Relaxed structures from a DFT study of these cases:
- F on N's site with added H near the interface of Al2O3 on GaN(0001)
- F on N's site near the interface of Al2O3 on GaN(0001)

They can include metastable forms and reference structures, such as a clean host or a free molecule. Learned potentials proposed many of the starting structures, and made any amorphous part.

A periodic cell (Al52FGa75H5N74O79, charge +3), relaxed in r2SCAN:
286
Lattice="11.4785 0 0 -0.4415 11.47 0 -0.3313 -0.3754 23.6772" pbc="T T T"
N 7.858 5.496 0.038
N 0.795 10.087 0.034
N 8.738 2.454 0.102
N 2.527 4.004 0.085
N 10.951 4.786 0.124
N 6.965 8.553 0.149
N 6.542 0.169 0.224
N 0.336 1.682 0.174
N 4.752 6.263 0.163
N 3.908 9.365 0.181
N 1.684 7.06 0.258
N 10.042 7.833 0.291
N 9.155 10.887 0.283
Ga 5.162 1.476 0.645
Ga 7.359 3.734 0.648
Ga 2.159 2.182 0.662
Ga 10.474 3 0.732
Ga 4.322 4.466 0.72
Ga 6.559 6.751 0.75
Ga 2.546 10.622 0.722
Ga 8.301 0.73 0.831
Ga 1.221 5.241 0.778
Ga 9.569 6.008 0.776
Ga 3.489 7.576 0.785
Ga 0.337 8.361 0.809
Ga 5.673 9.826 0.805
Ga 10.966 11.333 0.777
Ga 8.683 9.085 0.871
N 5.189 1.431 2.656
N 2.113 2.181 2.652
N 10.505 2.958 2.703
N 7.411 3.726 2.671
N 4.325 4.487 2.711
N 9.607 6.02 2.743
N 6.537 6.788 2.725
N 3.449 7.567 2.74
N 2.543 10.615 2.703
N 10.956 11.371 2.733
N 8.292 0.687 2.771
N 1.229 5.262 2.767
N 0.352 8.335 2.76
N 8.728 9.089 2.805
N 5.655 9.851 2.755
Ga 6.516 0.177 3.342
Ga 3.439 0.923 3.312
Ga 0.355 1.687 3.33
Ga 8.732 2.473 3.343
Ga 5.663 3.196 3.28
Ga 2.568 3.942 3.263
Ga 10.906 4.734 3.311
Ga 7.839 5.498 3.334
Ga 4.774 6.282 3.313
Ga 1.686 7.078 3.323
Ga 3.879 9.363 3.342
Ga 10.058 7.805 3.366
Ga 6.963 8.568 3.383
Ga 0.797 10.116 3.381
Ga 9.183 10.88 3.376
N 6.526 0.173 5.308
N 3.427 0.928 5.294
N 0.354 1.686 5.31
N 8.755 2.46 5.321
N 5.673 3.196 5.279
N 2.562 3.951 5.285
N 10.927 4.733 5.324
N 7.857 5.512 5.308
N 4.768 6.285 5.297
N 1.68 7.052 5.331
N 10.071 7.799 5.336
N 6.975 8.581 5.34
N 3.874 9.352 5.313
N 0.787 10.097 5.342
N 9.191 10.874 5.338
Ga 1.228 5.248 5.569
Ga 4.362 4.47 5.761
Ga 8.296 0.668 5.937
Ga 5.192 1.423 5.911
Ga 2.104 2.174 5.943
Ga 7.432 3.732 5.913
Ga 9.61 6.03 5.944
Ga 6.543 6.795 5.925
Ga 3.456 7.576 5.917
Ga 5.646 9.862 5.933
Ga 11.39 -0.094 5.975
Ga 10.517 2.94 5.956
Ga 0.339 8.322 5.966
Ga 8.751 9.088 5.957
Ga 2.547 10.618 5.951
H 3.381 5.33 7.434
N 4.097 4.682 7.791
N -0.08 -0.095 7.943
N 8.294 0.659 7.902
N 5.158 1.451 7.877
N 2.079 2.167 7.925
N 10.534 2.947 7.935
N 7.428 3.751 7.881
N 9.614 6.023 7.91
N 6.556 6.824 7.884
N 3.436 7.571 7.894
N 0.343 8.303 7.934
N 8.78 9.083 7.917
N 5.639 9.875 7.891
N 2.528 10.613 7.912
F 1.213 5.236 8.071
Ga 8.745 2.412 8.544
Ga 5.789 3.098 8.543
Ga 7 8.633 8.523
Ga 3.886 9.395 8.544
Ga 6.525 0.175 8.55
Ga 3.422 0.881 8.595
Ga 7.827 5.548 8.571
Ga 4.834 6.402 8.565
Ga 10.062 7.793 8.611
Ga 0.776 10.108 8.623
Ga 9.195 10.867 8.584
Ga 0.333 1.642 8.666
Ga 2.687 3.735 8.708
Ga 10.67 4.677 8.686
Ga 1.735 7.299 8.691
N 5.621 3.274 10.401
N 4.794 6.331 10.446
N 6.991 8.672 10.449
N 6.485 0.254 10.486
N 3.394 0.925 10.537
N 8.742 2.455 10.471
N 7.822 5.54 10.521
N 3.855 9.375 10.476
N 9.217 10.887 10.525
N 0.348 1.631 10.645
N 2.603 3.965 10.559
N 10.872 4.735 10.575
N 1.706 7.031 10.578
N 10.074 7.75 10.552
N 0.802 10.012 10.577
Ga 1.214 5.221 11.036
Ga 7.407 3.731 11.068
Ga 4.398 4.574 11.12
Ga 6.535 6.884 11.114
Ga 3.511 7.607 11.141
Ga 8.771 9.116 11.121
Ga 5.638 9.927 11.083
Ga 8.277 0.664 11.188
Ga 5.149 1.509 11.174
Ga 10.469 2.9 11.2
Ga 2.536 10.604 11.23
Ga 2.119 2.171 11.287
Ga 9.527 6.041 11.331
Ga 0.322 8.252 11.309
Ga -0.518 11.257 11.327
H 8.294 0.61 12.716
O 1.092 5.045 12.843
O 4.794 1.97 12.905
O 7.31 3.37 12.864
O 4.792 4.795 12.925
O 6.603 7.404 12.856
O 3.891 7.516 12.915
O 9.088 8.962 12.932
O 5.326 10.007 12.883
O 1.823 2.471 13.082
O 10.378 3.015 13.094
O 9.036 6.129 13.15
O -0.242 10.707 13.1
O 2.554 10.84 13.089
O 0.236 7.85 13.173
Al 8.156 7.684 13.712
Al 5.598 3.306 13.767
Al 0.482 3.619 13.838
Al 5.313 8.401 13.847
Al 8.695 2.909 13.921
Al 4.043 6.074 13.95
Al 0.846 6.387 13.981
Al 4.155 10.903 13.963
Al 10.57 9.21 14.117
Al 1.131 11.147 14.336
Al 2.814 2.412 14.586
O 8.65 1.321 14.742
O -0.282 5.216 14.832
O 2.443 6.189 14.768
O 6.97 8.64 14.871
O 5.529 0.503 14.999
O 4.122 3.6 14.993
Al 9.343 5.738 14.951
O 4.258 9.435 14.988
O 5.099 6.873 15.074
O 9.65 7.632 15.103
O 3.043 0.734 15.208
O 0.414 0.793 15.191
O 6.678 2.984 15.211
O 8.982 4.022 15.202
O 0.702 9.62 15.234
O 9.437 10.255 15.231
Al 10.139 0.512 15.389
O 1.347 3.16 15.388
Al 7.027 1.171 15.601
O 7.536 5.955 15.649
Al 7.958 9.656 15.973
Al 6.512 7.329 16.155
Al 7.458 4.233 16.302
Al 4.505 0.85 16.509
Al 2.432 6.51 16.518
O 7.247 11.111 16.573
Al 0.608 1.99 16.667
Al 4.335 3.973 16.733
Al -0.144 5.083 16.651
Al 4.077 9.174 16.683
O 10.311 1.471 16.849
O 0.738 6.551 16.839
O 2.597 8.23 16.847
Al 0.972 9.085 16.897
O 9.738 5.832 16.957
Al 9.621 7.615 17.05
O 7.969 8.274 17.094
O 6.143 1.462 17.205
O 3.794 2.374 17.261
O 5.915 4.537 17.358
O 3.214 5.217 17.418
O 5.33 8.064 17.362
O 10.758 8.917 17.439
O 0.005 3.579 17.529
O 3.979 10.771 17.468
O 8.494 3.837 17.782
Al 9.536 2.47 18.049
Al 7.13 0.39 18.096
O 1.514 1.408 18.132
O 1.551 9.858 18.473
Al 9.054 5.369 18.711
O 8.48 1.201 18.778
Al 3.268 2.319 18.951
O 9.692 7.219 19.003
Al 5.068 7.683 19.077
Al 10.271 9.329 19.12
Al 1.53 -0.019 19.211
Al 5.881 4.642 19.193
O 5.9 10.805 19.26
O -0.633 11.039 19.307
Al 0.302 3.476 19.402
O 2.127 3.683 19.369
Al 2.917 5.327 19.381
O 4.638 6.015 19.428
O 1.658 6.648 19.439
O 3.743 8.82 19.434
O 8.679 10.134 19.364
Al 4.09 10.662 19.37
O 10.554 2.207 19.51
O 10.694 4.964 19.476
O 3.389 0.611 19.608
Al 1.938 8.451 19.65
Al 9.857 0.51 19.686
O 4.793 3.273 19.653
O 7.521 5.215 19.706
Al -0.202 6.676 19.828
O 6.5 8.1 19.941
Al 7.108 9.697 19.869
O 0.106 8.513 20.082
O 1.577 -0.281 21.141
O 6.722 2.079 21.34
O 0.528 3.618 21.326
O 3.028 5.15 21.309
O 3.979 10.628 21.329
O 9.324 0.634 21.42
Al 5.23 2.936 21.524
O 5.796 4.763 21.531
O 2.034 8.644 21.474
O 3.406 2.292 21.565
O 8.952 3.86 21.583
Al 7.593 5.131 21.632
O 10.789 6.328 21.572
O 7.235 9.763 21.642
Al 3.164 0.461 21.66
O 8.018 6.917 21.73
O 4.831 7.643 21.745
O 10.024 9.266 21.748
Al 0.471 9.59 21.755
Al 8.34 2.132 21.881
Al 2.231 3.646 21.853
Al 10.599 4.525 21.901
Al 6.631 8.071 21.877
Al 4.476 5.898 21.966
Al 3.663 9.005 21.994
Al 9.623 7.531 22.136
Al 8.761 10.48 22.136
H -0.021 1.279 22.829
H 6.249 -0.238 22.879
H 1.344 6.706 22.913
N 3.095 0.505 23.646
N 5.265 2.859 23.655

A periodic cell (Al52FGa75H5N74O79, charge +2, net moment 1 μB), relaxed in r2SCAN:
286
Lattice="11.4785 0 0 -0.4415 11.47 0 -0.3313 -0.3754 23.6772" pbc="T T T"
N 7.863 5.506 0.04
N 0.798 10.1 0.035
N 8.744 2.466 0.109
N 2.533 4.013 0.087
N 10.959 4.797 0.128
N 6.547 0.182 0.232
N 0.342 1.695 0.182
N 4.757 6.273 0.163
N 6.967 8.562 0.153
N 3.912 9.377 0.186
N 1.692 7.072 0.256
N 10.047 7.842 0.291
N 9.159 10.897 0.289
Ga 5.168 1.491 0.665
Ga 2.165 2.195 0.685
Ga 7.362 3.746 0.667
Ga 4.327 4.478 0.736
Ga 2.551 10.635 0.735
Ga 8.306 0.742 0.847
Ga 10.48 3.014 0.751
Ga 1.23 5.252 0.793
Ga 9.577 6.015 0.79
Ga 6.562 6.76 0.766
Ga 3.497 7.585 0.8
Ga 0.344 8.371 0.815
Ga 5.677 9.839 0.819
Ga 10.971 11.346 0.789
Ga 8.687 9.093 0.881
N 5.199 1.452 2.666
N 2.125 2.198 2.662
N 10.515 2.977 2.711
N 7.413 3.739 2.677
N 4.336 4.5 2.705
N 9.62 6.028 2.748
N 6.543 6.798 2.735
N 3.464 7.578 2.744
N 2.555 10.63 2.709
N 10.965 11.387 2.738
N 8.301 0.703 2.78
N 1.246 5.274 2.758
N 0.36 8.35 2.755
N 8.735 9.1 2.809
N 5.665 9.869 2.763
Ga 3.451 0.94 3.332
Ga 0.366 1.706 3.344
Ga 5.662 3.221 3.325
Ga 2.588 3.963 3.301
Ga 10.936 4.753 3.341
Ga 4.779 6.282 3.347
Ga 1.697 7.087 3.334
Ga 6.523 0.197 3.361
Ga 8.741 2.493 3.36
Ga 7.85 5.509 3.352
Ga 10.069 7.814 3.374
Ga 6.969 8.58 3.397
Ga 3.889 9.372 3.359
Ga 0.808 10.128 3.387
Ga 9.192 10.893 3.387
N 6.538 0.194 5.322
N 3.445 0.942 5.309
N 0.366 1.706 5.315
N 8.768 2.482 5.326
N 5.669 3.228 5.301
N 2.589 3.967 5.283
N 10.963 4.756 5.332
N 7.871 5.526 5.314
N 4.774 6.294 5.316
N 1.695 7.082 5.304
N 10.082 7.811 5.334
N 6.983 8.597 5.348
N 3.89 9.367 5.323
N 0.801 10.115 5.341
N 9.205 10.887 5.345
Ga 1.275 5.275 5.664
Ga 8.313 0.691 5.947
Ga 5.207 1.454 5.945
Ga 2.119 2.2 5.949
Ga 7.436 3.747 5.94
Ga 4.35 4.504 5.917
Ga 6.55 6.806 5.94
Ga 3.463 7.583 5.939
Ga 5.658 9.882 5.95
Ga -0.07 -0.074 5.977
Ga 10.531 2.97 5.978
Ga 9.631 6.034 5.961
Ga 0.355 8.333 5.957
Ga 8.763 9.097 5.961
Ga 2.562 10.631 5.958
F 1.724 5.401 7.66
N -0.051 -0.079 7.943
N 8.319 0.672 7.91
N 5.191 1.456 7.922
N 2.106 2.204 7.93
N 10.533 2.958 7.944
N 7.453 3.752 7.899
N 4.365 4.504 7.881
N 9.62 6.024 7.915
N 6.549 6.829 7.892
N 3.465 7.603 7.905
N 0.358 8.31 7.923
N 8.79 9.087 7.919
N 5.659 9.902 7.911
N 2.545 10.626 7.921
Ga 6.547 0.212 8.542
Ga 8.755 2.448 8.533
Ga 5.699 3.234 8.5
Ga 7.849 5.553 8.544
Ga 4.792 6.309 8.497
Ga 7 8.629 8.511
Ga 3.905 9.395 8.543
Ga 3.44 0.914 8.557
Ga 0.348 1.683 8.642
Ga 2.735 3.853 8.611
Ga 1.743 7.241 8.638
Ga 10.077 7.781 8.591
Ga 0.793 10.102 8.604
Ga 9.22 10.874 8.554
Ga 10.831 4.732 8.689
N 5.717 3.326 10.427
N 4.794 6.319 10.422
N 6.996 8.691 10.445
N 6.581 0.239 10.508
N 3.186 0.858 10.521
N 8.748 2.457 10.475
N 2.621 3.971 10.527
N 7.844 5.607 10.51
N 10.077 7.752 10.541
N 3.867 9.386 10.49
N 9.27 10.861 10.501
N 0.32 1.639 10.643
N 1.712 7.028 10.559
N 0.784 9.98 10.569
N 10.822 4.738 10.654
H 4.025 1.052 11.048
Ga 7.496 3.83 11.04
Ga 1.198 5.213 10.988
Ga 4.409 4.565 11.111
Ga 6.518 6.904 11.077
Ga 3.517 7.587 11.104
Ga 8.784 9.104 11.097
Ga 5.647 9.926 11.091
Ga 8.417 0.637 11.167
Ga 10.46 2.917 11.199
Ga 2.045 2.242 11.268
Ga 9.539 6.06 11.337
Ga 0.321 8.223 11.277
Ga 2.486 10.515 11.25
Ga -0.489 11.257 11.312
Ga 5.818 1.708 11.383
H 8.367 0.6 12.702
O 7.291 3.287 12.823
O 1.107 5.043 12.828
O 6.581 7.414 12.837
O 4.865 1.923 12.882
O 3.878 7.529 12.899
O 9.078 8.967 12.922
O 5.34 10.019 12.893
O 4.764 4.781 12.951
O 1.822 2.481 13.097
O 10.37 2.99 13.115
O -0.242 10.711 13.097
O 2.552 10.843 13.099
O 8.997 6.136 13.159
O 0.226 7.853 13.164
Al 8.135 7.694 13.69
Al 5.551 3.317 13.802
Al 0.46 3.638 13.824
Al 5.305 8.397 13.834
Al 8.692 2.897 13.912
Al 4.019 6.096 13.934
Al 0.84 6.384 13.95
Al 4.155 10.888 13.957
Al 10.56 9.206 14.1
Al 1.114 11.153 14.334
Al 2.735 2.418 14.643
O 8.617 1.318 14.743
O -0.301 5.23 14.814
O 2.426 6.198 14.77
Al 9.322 5.749 14.945
O 6.96 8.637 14.866
O 5.493 0.508 15.007
O 4.09 3.551 15.011
O 4.249 9.428 14.988
O 5.085 6.873 15.064
O 9.645 7.64 15.104
O 2.999 0.746 15.233
O 0.388 0.802 15.184
O 6.652 2.994 15.211
O 8.957 4.026 15.186
O 0.693 9.633 15.237
O 9.422 10.254 15.22
Al 10.114 0.509 15.378
O 1.285 3.182 15.409
Al 7 1.17 15.605
O 7.516 5.953 15.658
Al 7.948 9.653 15.969
Al 6.498 7.33 16.15
Al 7.448 4.236 16.306
Al 4.475 0.85 16.52
Al 2.408 6.502 16.524
Al -0.167 5.053 16.635
O 7.224 11.106 16.568
Al 0.564 1.971 16.677
Al 4.328 3.964 16.749
Al 4.058 9.165 16.682
O 2.569 8.228 16.844
O 10.275 1.443 16.852
O 9.722 5.829 16.946
O 0.729 6.493 16.884
Al 0.965 9.121 16.903
Al 9.619 7.616 17.043
O 7.962 8.272 17.09
O 6.126 1.46 17.207
O 3.778 2.372 17.289
O 5.907 4.528 17.368
O 3.217 5.219 17.414
O 5.316 8.06 17.358
O 10.757 8.919 17.44
O -0.062 3.551 17.532
O 3.963 10.765 17.464
O 8.485 3.836 17.78
Al 7.123 0.391 18.096
O 1.474 1.395 18.125
Al 9.538 2.476 18.052
O 1.546 9.87 18.48
Al 9.051 5.372 18.706
O 8.469 1.206 18.779
Al 3.294 2.336 18.995
O 9.691 7.222 18.994
Al 5.063 7.687 19.078
Al 10.259 9.322 19.126
Al 1.516 -0.01 19.22
Al 5.884 4.65 19.207
O 8.665 10.134 19.348
O 5.888 10.808 19.258
O -0.645 11.031 19.324
Al 0.293 3.473 19.407
O 2.119 3.687 19.351
Al 2.913 5.33 19.384
O 4.636 6.019 19.425
O 3.735 8.823 19.423
Al 4.077 10.664 19.37
O 10.544 2.203 19.522
O 10.694 4.968 19.464
O 1.663 6.653 19.451
O 3.38 0.616 19.602
Al 9.843 0.508 19.688
O 4.801 3.279 19.666
O 7.525 5.222 19.707
Al 1.932 8.456 19.655
Al -0.202 6.675 19.821
O 6.494 8.106 19.94
Al 7.099 9.704 19.873
O 0.103 8.511 20.079
O 1.573 -0.269 21.145
O 6.728 2.091 21.341
O 0.53 3.628 21.323
O 3.034 5.148 21.307
O 3.97 10.632 21.325
O 9.314 0.635 21.421
O 5.801 4.776 21.528
O 2.032 8.657 21.474
O 3.399 2.298 21.55
Al 5.239 2.945 21.554
O 8.957 3.868 21.585
Al 7.598 5.14 21.647
O 10.784 6.331 21.564
O 7.233 9.77 21.642
Al 3.16 0.467 21.675
O 8.018 6.928 21.728
O 4.826 7.652 21.742
O 10.02 9.273 21.741
Al 0.469 9.602 21.764
Al 8.344 2.14 21.893
Al 2.23 3.653 21.871
Al 10.602 4.532 21.916
Al 6.629 8.078 21.887
Al 4.476 5.905 21.974
Al 3.66 9.013 22.006
Al 9.625 7.537 22.141
Al 8.758 10.486 22.147
H -0.012 1.294 22.838
H 6.253 -0.221 22.888
H 1.356 6.718 22.912
N 5.268 2.871 23.649
N 3.1 0.518 23.651

A periodic cell (Al52FGa75H5N74O79, charge +3), relaxed in r2SCAN:
286
Lattice="11.4785 0 0 -0.4415 11.47 0 -0.3313 -0.3754 23.6772" pbc="T T T"
N 7.855 5.504 0.044
N 0.794 10.096 0.04
N 8.737 2.464 0.111
N 2.527 4.012 0.091
N 10.952 4.795 0.134
N 6.539 0.18 0.233
N 0.338 1.693 0.186
N 4.75 6.271 0.169
N 6.961 8.561 0.155
N 3.905 9.373 0.189
N 1.685 7.068 0.264
N 10.041 7.841 0.296
N 9.154 10.896 0.291
Ga 5.162 1.49 0.662
Ga 2.16 2.194 0.682
Ga 10.473 3.01 0.745
Ga 7.355 3.744 0.663
Ga 4.321 4.475 0.735
Ga 2.546 10.633 0.734
Ga 8.299 0.74 0.843
Ga 1.224 5.249 0.793
Ga 9.568 6.015 0.786
Ga 6.556 6.76 0.763
Ga 3.49 7.583 0.801
Ga 0.338 8.369 0.815
Ga 5.671 9.837 0.815
Ga 10.965 11.343 0.785
Ga 8.681 9.093 0.878
N 5.193 1.45 2.669
N 2.12 2.198 2.669
N 10.507 2.971 2.712
N 7.405 3.737 2.681
N 4.327 4.498 2.714
N 6.535 6.799 2.736
N 2.549 10.628 2.713
N 10.96 11.384 2.738
N 8.293 0.7 2.78
N 1.237 5.271 2.774
N 9.61 6.029 2.75
N 3.454 7.575 2.753
N 0.356 8.345 2.763
N 8.729 9.1 2.81
N 5.658 9.867 2.763
Ga 3.446 0.938 3.329
Ga 0.36 1.701 3.336
Ga 5.655 3.217 3.32
Ga 2.582 3.96 3.298
Ga 10.918 4.748 3.322
Ga 7.84 5.509 3.344
Ga 4.774 6.282 3.342
Ga 1.69 7.086 3.334
Ga 6.516 0.194 3.356
Ga 8.731 2.489 3.352
Ga 10.062 7.816 3.368
Ga 6.962 8.58 3.392
Ga 3.885 9.371 3.356
Ga 0.802 10.127 3.383
Ga 9.186 10.893 3.381
N 6.53 0.193 5.322
N 3.438 0.942 5.312
N 0.363 1.701 5.312
N 8.759 2.478 5.327
N 5.659 3.229 5.304
N 2.574 3.974 5.314
N 10.942 4.75 5.33
N 7.862 5.528 5.314
N 4.771 6.294 5.316
N 1.686 7.067 5.336
N 10.078 7.813 5.334
N 6.978 8.599 5.348
N 3.885 9.361 5.325
N 0.796 10.109 5.341
N 9.2 10.888 5.344
Ga 1.244 5.265 5.61
Ga 8.304 0.685 5.939
Ga 5.202 1.452 5.941
Ga 2.112 2.194 5.948
Ga 7.427 3.747 5.93
Ga 4.347 4.509 5.91
Ga 9.619 6.042 5.935
Ga 6.545 6.81 5.932
Ga 3.463 7.578 5.933
Ga 5.653 9.883 5.948
Ga 2.558 10.626 5.949
Ga -0.074 -0.079 5.97
Ga 10.524 2.957 5.952
Ga 0.347 8.334 5.961
Ga 8.757 9.099 5.954
N -0.052 -0.079 7.939
N 8.318 0.671 7.908
N 5.186 1.459 7.92
N 2.101 2.207 7.93
N 10.556 2.961 7.93
N 7.452 3.758 7.895
N 4.34 4.521 7.878
N 9.636 6.038 7.901
N 6.55 6.836 7.889
N 3.454 7.576 7.902
N 0.358 8.309 7.929
N 8.789 9.088 7.915
N 5.657 9.905 7.914
N 2.542 10.614 7.912
F 1.258 5.266 8.048
Ga 3.433 0.901 8.54
Ga 8.75 2.439 8.52
Ga 5.696 3.232 8.501
Ga 7.839 5.564 8.535
Ga 4.799 6.311 8.507
Ga 7.001 8.637 8.514
Ga 3.906 9.394 8.543
Ga 6.543 0.219 8.554
Ga 2.769 3.816 8.637
Ga 10.077 7.802 8.596
Ga 0.793 10.108 8.609
Ga 9.221 10.873 8.553
Ga 0.36 1.668 8.651
Ga 10.686 4.689 8.673
Ga 1.754 7.287 8.666
N 5.732 3.328 10.423
N 4.814 6.322 10.426
N 7.009 8.697 10.446
N 6.595 0.261 10.525
N 3.204 0.854 10.499
N 8.783 2.476 10.456
N 2.64 3.969 10.533
N 7.876 5.61 10.5
N 10.097 7.76 10.54
N 3.882 9.391 10.486
N 9.286 10.864 10.496
N 0.352 1.64 10.642
N 10.905 4.753 10.564
N 1.729 7.036 10.565
N 0.8 9.984 10.57
H 4.108 1.028 10.909
Ga 7.513 3.834 11.023
Ga 1.256 5.226 11.023
Ga 4.436 4.568 11.119
Ga 6.541 6.91 11.083
Ga 3.542 7.596 11.112
Ga 8.794 9.111 11.105
Ga 5.662 9.938 11.097
Ga 8.442 0.651 11.16
Ga 10.498 2.925 11.184
Ga 2.087 2.229 11.285
Ga 9.572 6.07 11.325
Ga 0.336 8.236 11.296
Ga 2.503 10.522 11.254
Ga -0.476 11.258 11.318
Ga 5.858 1.733 11.442
H 8.423 0.627 12.695
O 7.28 3.231 12.787
O 1.084 5.053 12.834
O 6.603 7.406 12.84
O 4.826 1.95 12.883
O 3.894 7.534 12.901
O 9.091 8.964 12.921
O 5.348 10.021 12.895
O 4.775 4.789 12.954
O 1.823 2.491 13.098
O 10.369 3.02 13.082
O 9.031 6.123 13.139
O -0.233 10.712 13.097
O 2.557 10.839 13.098
O 0.235 7.854 13.168
Al 8.157 7.686 13.699
Al 5.528 3.319 13.819
Al 0.457 3.641 13.836
Al 5.325 8.4 13.843
Al 8.688 2.886 13.897
Al 4.029 6.103 13.94
Al 0.838 6.391 13.975
Al 4.156 10.884 13.963
Al 10.567 9.211 14.109
Al 1.119 11.152 14.344
Al 2.737 2.414 14.647
O 8.623 1.313 14.736
O -0.296 5.217 14.822
O 2.435 6.196 14.765
Al 9.333 5.738 14.945
O 6.97 8.637 14.863
O 5.495 0.517 14.996
O 4.083 3.559 15.015
O 4.262 9.428 14.991
O 5.097 6.876 15.066
O 9.646 7.631 15.093
O 3.002 0.74 15.229
O 0.389 0.8 15.189
O 6.656 2.996 15.195
O 8.953 4.019 15.165
O 0.692 9.626 15.236
O 9.426 10.253 15.223
Al 10.117 0.509 15.387
O 1.288 3.176 15.408
Al 7.004 1.169 15.601
O 7.524 5.954 15.642
Al 7.951 9.654 15.972
Al 6.507 7.33 16.154
Al 7.447 4.237 16.297
Al 4.48 0.851 16.52
Al 2.418 6.51 16.521
Al -0.155 5.066 16.646
O 7.226 11.108 16.566
Al 0.566 1.979 16.685
Al 4.067 9.169 16.688
Al 4.321 3.967 16.755
O 0.727 6.529 16.842
O 2.581 8.232 16.841
O 10.275 1.46 16.85
O 9.726 5.825 16.941
Al 0.965 9.104 16.902
Al 9.619 7.611 17.047
O 7.965 8.268 17.086
O 6.131 1.466 17.199
O 3.776 2.37 17.284
O 5.905 4.532 17.359
O 3.205 5.218 17.415
O 5.323 8.06 17.361
O 10.751 8.919 17.437
O -0.038 3.564 17.537
O 3.968 10.769 17.465
O 8.484 3.838 17.77
Al 7.118 0.391 18.095
O 1.48 1.4 18.131
Al 9.524 2.474 18.056
O 1.542 9.864 18.478
Al 9.048 5.37 18.707
O 8.464 1.203 18.78
Al 3.279 2.33 18.987
O 9.687 7.216 18.989
Al 5.061 7.686 19.08
Al 10.26 9.33 19.121
Al 1.516 -0.014 19.219
Al 5.878 4.648 19.202
O 5.887 10.809 19.259
O -0.646 11.037 19.318
Al 0.29 3.474 19.411
O 2.116 3.687 19.362
Al 2.908 5.331 19.389
O 4.631 6.017 19.423
O 1.652 6.652 19.44
O 3.732 8.822 19.425
O 8.664 10.134 19.352
Al 4.076 10.662 19.376
O 10.538 2.207 19.519
O 10.689 4.967 19.468
O 3.377 0.613 19.606
Al 9.841 0.51 19.691
O 4.794 3.278 19.66
O 7.52 5.216 19.706
Al 1.928 8.454 19.655
Al -0.21 6.676 19.827
O 6.492 8.106 19.943
Al 7.097 9.704 19.875
O 0.095 8.512 20.08
O 1.569 -0.273 21.146
O 6.721 2.089 21.344
O 0.523 3.626 21.328
O 3.026 5.152 21.311
O 3.967 10.63 21.33
O 9.312 0.636 21.424
Al 5.231 2.944 21.546
O 5.794 4.774 21.531
O 2.026 8.651 21.476
O 3.397 2.297 21.556
O 8.951 3.867 21.59
Al 7.591 5.138 21.643
O 10.779 6.331 21.57
O 7.23 9.768 21.645
Al 3.156 0.465 21.674
O 8.014 6.925 21.731
O 4.822 7.649 21.746
O 10.018 9.272 21.749
Al 0.464 9.598 21.763
Al 8.337 2.139 21.892
Al 2.225 3.652 21.868
Al 10.596 4.531 21.917
Al 6.625 8.076 21.885
Al 4.47 5.904 21.977
Al 3.655 9.009 22.006
Al 9.619 7.537 22.143
Al 8.755 10.485 22.146
H -0.014 1.293 22.841
H 6.245 -0.223 22.888
H 1.349 6.713 22.92
N 3.094 0.517 23.654
N 5.262 2.869 23.655
